According to hybrid DFT (HSE06), CuNiCr2O8(112) surface [No. 12] (top layer O, then 2 O, O and Cr, from the bulk band edges) has a VBM depth below vacuum of 8.35 eV.
At the hybrid DFT (HSE06) level, ZnGaON(110) surface [No. 29] (top layer GaN, then GaN, from the bulk band edges) shows a VBM depth below vacuum of 6.72 eV.
According to hybrid DFT (HSE06), CrOF(001) surface [No. 59] (top layer F, then Cr, from the bulk band edges) has a VBM depth below vacuum of 8.45 eV.
At the r2SCAN+U level, the (010) surface of FeNbO4 [C2/m] (ending in half a plane of FeNbO4 over FeNbO4, from the bulk band edges) shows a VBM depth below vacuum of 6.96 eV.
At the DFT (r2SCAN) level, HZO(001) surface [No. 115] (top layer O, then Zr, from the bulk band edges) shows a VBM depth below vacuum of 8.18 eV.
At the hybrid DFT (HSE06) level, barium titanate(10-11) surface [No. 194] (top layer O (out of BaO3), then Ba, from the bulk band edges) shows a VBM depth below vacuum of 5.71 eV.
At the hybrid DFT (HSE06) level, K2Sn(NH2)6(0001) surface [No. 148] (top layer K, then 3 H, from the bulk band edges) shows a VBM depth below vacuum of 4.95 eV.
According to DFT (r2SCAN), CoSc7Cl12(11-20) surface [No. 148] (top layer Cl, then Cl, from the bulk band edges) has a VBM depth below vacuum of 4.19 eV.
According to DFT (r2SCAN), the (001) surface of AgCuAl2S4 [I-42m] (ending in Ag (out of AgCu) over 2 S, from the bulk band edges) has a VBM depth below vacuum of 4.51 eV.
At the hybrid DFT (HSE06) level, C9H7AgBF4N7(101) surface [No. 11] (top layer 2 F, then F, B, 4 H and 4 C, from the bulk band edges) shows a VBM depth below vacuum of 6.85 eV.
According to hybrid DFT (HSE06), the (100) surface of B-Nb2O5 [C2/c] (ending in O over Nb, from the bulk band edges) has a VBM depth below vacuum of 8.72 eV. Measurements on Nb2O5 (phase not stated) find an ionisation energy of 7.79 eV.
At the DFT (r2SCAN) level, barium uranate(010) surface [No. 57] (top layer Ba, then 2 O, from the bulk band edges) shows a VBM depth below vacuum of 4.11 eV.
At the hybrid DFT (HSE06) level, hexagonal perovskite Ba3LaRu2O9(0001) surface (top layer a half-occupied layer of La, then 3 O, from the bulk band edges) shows a VBM depth below vacuum of 2.47 eV.
At the DFT (r2SCAN) level, LiBS2O8(010) surface [No. 7] (top layer a half-occupied layer of O, then O, O, LiO, S, S, B, O, O, O, O, O, O, O, O, B, S, S, LiO, O, O, 2 O and O, from the bulk band edges) shows a VBM depth below vacuum of 9.63 eV.
According to DFT (r2SCAN), Ca3Al3SbSi2O14(10-10) surface [No. 150] (top layer O, then Ca, from the bulk band edges) has a VBM depth below vacuum of 8.01 eV.
At the hybrid DFT (HSE06) level, Y2MgVO6(001) surface [No. 14] (top layer 1.5 O (out of 2 O), then MgV, from the bulk band edges) shows a VBM depth below vacuum of 5.82 eV.
According to hybrid DFT (HSE06), the (10-11) surface of SrAg2S2 [P-3m1] (ending in Ag over S, from the bulk band edges) has a VBM depth below vacuum of 5.10 eV.
At the hybrid DFT (HSE06) level, the (001) surface of SiO2 [C2/m] (ending in half a plane of O over 2 Si, from the bulk band edges) shows a VBM depth below vacuum of 10.60 eV. Experimentally, SiO2 (amorphous) has an ionisation energy of 9.4 eV.
At the hybrid DFT (HSE06) level, Cd2Zn2Te3Se(11-1) surface [No. 5] (top layer Se, then CdZn, from the bulk band edges) shows a VBM depth below vacuum of 5.75 eV.
According to hybrid DFT (HSE06), Mg2Sn2AsP3(11-1) surface [No. 5] (top layer MgSnAsP, then MgSnP2, from the bulk band edges) has a VBM depth below vacuum of 5.83 eV.
At the hybrid DFT (HSE06) level, MgHfF6(100) surface [No. 225] (top layer a half-occupied layer of F, then MgHfF4, from the bulk band edges) shows a VBM depth below vacuum of 11.97 eV.
At the DFT (r2SCAN) level, SrPdF4(112) surface [No. 140] (top layer F, then 2 F, from the bulk band edges) shows a VBM depth below vacuum of 6.83 eV.
According to hybrid DFT (HSE06), RbScO2(0001) surface [No. 166] (top layer a half-occupied layer of Rb, then O, from the bulk band edges) (remark: The ionisation energy lies outside the usual range, so it may be wrong) has a VBM depth below vacuum of 1.79 eV.
According to r2SCAN+rVV10, CuInSiTe4(001) surface [No. 82] (top layer 2 Te, then CuIn, from the bulk band edges) has a VBM depth below vacuum of 5.14 eV.
At the r2SCAN+rVV10 level, the (0001) surface of 2H-SnS2 [P-3m1] (ending in S over Sn, from the bulk band edges) shows a VBM depth below vacuum of 6.97 eV. Experiment gives SnS2 (P-3m1) an ionisation energy of 6.44 eV (single crystal, 300 K, slight surface contamination, possible band bending, XPS).
According to hybrid DFT (HSE06), Ba3Ge2B6O16(011) surface [No. 2] (top layer a half-occupied layer of Ba, then B, from the bulk band edges) has a VBM depth below vacuum of 6.10 eV.
According to DFT (r2SCAN), CuSbOSe(110) surface [No. 39] (top layer Sb, then Se, from the bulk band edges) has a VBM depth below vacuum of 4.80 eV.
According to hybrid DFT (HSE06), the (001) surface of Cs2DyCl5 [Pnma] (ending in Cs over Cl and 2 Cl, from the bulk band edges) (remark: 4f levels left out) has a VBM depth below vacuum of 7.15 eV.
According to hybrid DFT (HSE06), barium thiosilicate(101) surface [No. 62] (top layer 2 S, then Ba and S, from the bulk band edges) has a VBM depth below vacuum of 5.55 eV.
According to hybrid DFT (HSE06), antimony telluride(10-1) surface [No. 12] (top layer Te, then Sb, from the bulk band edges) has a VBM depth below vacuum of 4.68 eV.
At the DFT (r2SCAN) level, silver pyrosulfate(010) surface [No. 2] (top layer O, then O, from the bulk band edges) shows a VBM depth below vacuum of 7.28 eV.
According to hybrid DFT (HSE06), the (201) surface of Pr3SbO7 [Cmcm] (ending in O (out of PrO2) over O (out of PrO2), PrSbO (out of PrSbO2) and PrO2, from the bulk band edges) (remark: 4f levels left out) has a VBM depth below vacuum of 7.55 eV.